Crystal; System; Theory; Remark; Result
magnesium oxide (MgO); B(i), lowest-energy structure on the migration pathway; r2SCAN; not checked against measurements; "relaxation volume in charge state -1 with the Fermi level at the valence band maximum 24.8 Å3; defect relaxation volume in charge state -1 at EF = E_CBM 15.0 Å3"
monoclinic zirconia; In(Zr), defects of charge -1 at 1×10²⁰ cm⁻³, no scattering by free electrons or holes, mean over crystal directions; PBEsol (partly with r2SCAN force constants) + T-matrix and Boltzmann transport; "the same calculation in r2SCAN missed its lab check on dopants that give free carriers; the defect's scattering is probably a little low; the host's anharmonic force constants fit less well than usual"; κ_lat at 300 K with the defect modeled as a pure force-constant perturbation 10.2 W m-1 K-1
the reaction SiH3SiH2* → SiH3* + SiH2* on Si-terminated CoSi2(111); -; RPBE//rev-vdW-DF2; "a bond is so stretched that an adsorbate may be little more than its pieces; no saddle was found on the path"; activation energy along the proposed path, from the adsorbed reactant 0.14 eV
gas-phase dissociative ionization e⁻ + Mo(NtBu)(NMe2)2 → Mo(NMe2)2 + NtBu⁺ (rearranged) + 2 e⁻; -; r2SCAN-D4//ωB97X-D3(BJ); "not checked against measurements; a ground state's spin is unsure"; thermochemical threshold Eth(0 K) 10.34 eV
gas-phase reaction ZrEtCl3 → ZrHCl3 + C2H4; -; ωB97M(2)//PBE0-D3(BJ); "not checked against measurements; the saddle lies below the separated products"; one-step enthalpic barrier at 298 K 120.5 kJ/mol
non-crystalline In-Zn oxide of metal composition In:Zn = 1:2; In atom (bonded to 5 O at 2.10 to 2.30 Å), pristine, quenched model 1; LAK on r2SCAN geometries; "such values missed their lab check, which had only other elements; a learned potential made the glass"; quadrupole coupling constant C_Q of ¹¹⁵In -248 MHz
pristine Co(0001); "reaction [C2H3O2]* + Hf(NMe2)4 → NMe2* + [C2H3O2]Hf(NMe2)3* (Hf(NMe2)4 = tetrakis(dimethylamido)hafnium) at a full inhibitor layer of acetic acid (bound by AcOH → C2H3O2* + ½ H2; 6.8 per nm²), less one molecule per cell,, A = 1.47 nm² per cell"; r2SCAN+rVV10; "not checked against measurements; from a constrained structure, not a true saddle; the true top may be higher"; "ΔE‡ relative to the separated reactants 1.15 eV; activation energy Ea referenced to the adsorbed state 1.76 eV"
monoclinic P21/c HfO2 doped with 6.25% Si on the cation sites; in-plane lattice fixed to the polar phase's (111) plane at -1% biaxial strain, most stable orientation of this phase, one Hf30Si2O64 special quasirandom structure; HSE06 on r2SCAN+rVV10 geometries; "not checked against measurements; the monoclinic phase is strongly distorted"; energy referenced to the polar Pca21 film -40.0 meV per formula unit
bare Rh(111) surface; "Si atom (in Cl2Si; bonded to 2 Cl, and to 3 Rh of the surface) of reacted SiH2Cl2 (split into Cl2Si (on Rh) and 2 × H (on Rh)), areal coverage of 1.01 per square nanometer"; PBEsol ΔSCF on r2SCAN+rVV10 geometries; "its lab check passed, but had no case like this; other products may be lower"; Si 2p3/2 binding energy (referenced to the Fermi level, calibrated to one measured line) 100.47 eV
CH3CCH2(ads) → CH2CCH2(ads) + H(ads) on NiSi(111) with mixed Ni/Si termination; -; r2SCAN+rVV10//rev-vdW-DF2; not checked against measurements; reaction energy with each species adsorbed separately 0.19 eV
junction of two bcc Mo(001) electrodes separated by O at 3.4 atoms per nm²; sequence from the lowest layer up, close-packed atomic rows parallel to each other; RPBE; "the same calculation in r2SCAN missed its lab check; an idealized interface"; minimum work of separation 4.39 J/m²
gas-phase reaction Mg(NEt2)2 → Mg(NHEt)(NEt2) + C2H4; -; PBE0-D3(BJ); not checked against measurements; "ΔH_298K for the reaction 99.8 kJ/mol; reaction entropy change at 298 K, 1 bar 178 J/(mol K)"
one Ir atom on free-standing graphene with a four-atom hole (one C and its three neighbours); -; rev-vdW-DF2 on r2SCAN+rVV10 geometries; the same calculation in r2SCAN+rVV10 missed its lab check; "binding energy at the most stable site, relative to the free atom (positive = bound) 6.75 eV; energy of the most strongly bound site measured from the adatom state on the pristine sheet -5.25 eV"
polar Pca2_1 ZrO2(001) slab between the (110) faces of two vanadium electrodes shorted together; ferroelectric thickness 8 cation layers, mismatch strain applied to the bcc V metal, abrupt junctions, one domain, P referred to centrosymmetric cubic fluorite; PBEsol on r2SCAN+rVV10 geometries; "the same calculation in r2SCAN+rVV10 missed its lab check; a band edge is near the Fermi level in r2SCAN+rVV10, so carriers may spill into the film; includes any change in the interface's bonding"; change in electron barrier height on polarisation reversal (pointing away from the electrode minus towards it) 0.50 eV
scandium-doped wurtzite GaN (58.3% of cation sites); zero stress, one Sc28Ga20N48 special quasirandom structure (SQS); HSE06; not checked against measurements; longitudinal sound velocity v33^D 6.50 km/s
third intermediate in the aqueous cleavage of the Ge-Sn bond of Ge(OH)3-SnH3 (a cluster model of GeSn) by F⁻; "3 further explicit waters, etchant at 1 mol/L, associative path; at this point: with the bond broken and a new group on the center"; ωB97M-V/SMD//B3LYP-D4; -; "intrinsic atomic orbital partial charge on the central germanium atom 1.77 e; IAO-derived partial atomic charge on the Sn being displaced -0.19 e; WBI of the newly formed Ge–F bond 0.50"
gaseous TaCl4(acac)⁺; doublet, cation of: (acetylacetonato)tetrachlorotantalum; ωB97X-D3(BJ); -; ZPE 3.198 eV
amorphous Si3N4 with 4.3 NH2 and 4.3 NH per nm²; "reaction N-H* + Ru(tmm)(CO)3 → N-Ru(CO)3(tmm·H)* (Ru(tmm)(CO)3 = tricarbonyl(trimethylenemethane)ruthenium) at a full inhibitor layer of benzoic acid (bound by PhCOOH + NH2* → C7H5O2* + NH3; 4.3 per nm²), 1.16 nm² cell, gas at 10 Pa"; transition-state theory on ωB97M-V//r2SCAN+rVV10; "not checked against measurements; from a constrained structure, not a true saddle; its edge-sharing tetrahedra may be unusually reactive; one patch of a glass that a learned potential made; the final products' energy is unknown; the slab has a lower form; with estimated vibrations"; "log10(net TOF / s⁻¹) at 150 °C, without competing reactions -52.9; log10(net TOF / s⁻¹) at 250 °C, without competing reactions -42.9; log10(net TOF / s⁻¹) at 350 °C, without competing reactions -36.1"
Pt(111) + 3.7 F nm⁻² (terrace); etch step *PtF4 + *F → PtF5(g) (the Pt is an adatom, and takes F from the terrace), surface area of 1.07 nm² per cell; rev-vdW-DF2//r2SCAN+rVV10; "not checked against measurements; its electronic state is in doubt"; reaction energy to the adsorbed product in its lowest form found 0.53 eV
HF-modified hydroxylated α-cristobalite SiO2(101), starting from 4.9 single silanols per nm² and adsorbing 2.5 HF per nm²; removal of one surface atom as H2O(g), surface area of 1.63 nm² per cell; r2SCAN+rVV10; "not checked against measurements; an upper bound"; ΔE_removal at the most favorable site found, with any ligands drawn from the surface 0.84 eV
short-circuited Ag/KNbO3/Ag heterostructure (tetragonal P4mm film, all layers (001)-oriented); 16 cation planes thick, ending in NbO2 below and KO above, fcc Ag strained to fit the film, abrupt single-domain model; r2SCAN+rVV10; not checked against measurements; "lower principal misfit strain in the electrode fitted to the film (+ tensile, − compressive) -2.8 %; higher principal misfit strain in the electrode fitted to the film (+ tensile, − compressive) -2.8 %"
a-In–Ga–Zn–O with cation ratio In:Ga:Zn = 2:2:1; O atom (bonded to 2 Ga and 1 Zn at 1.84 to 1.97 Å), pristine, quenched model 2; HSE06 on r2SCAN geometries; "such values missed their lab check; a learned potential made the glass"; C_Q(¹⁷O) 5.64 MHz
gallium nitride (GaN); Cr(Ga), lowest-energy structure taken separately for each charge; HSE06; not checked against measurements; "(-/0) acceptor level above the valence band 3.04 eV; shift per unit pressure of the (0/-1) defect level measured from the valence band edge, ET − EV 19 meV/GPa; pressure coefficient of the energy separation from the (0/-1) level up to the CBM 19 meV/GPa"
tetragonal P42/nmc HfO2 with Te substituting 6.25% of the cations; zero stress, one Hf30Te2O64 special quasirandom structure (SQS); LDA; "not checked against measurements; the tetragonal cell is distorted, and is tetragonal only on average"; computed VBM–CBM gap (counting any defect levels) 3.6 eV